DFT results

Crystal & Space group & Method & Calculated energy band gap [eV] \\
\hline
Sc2ZrTiN4 & P2/m & HSE06 & 0.0 \\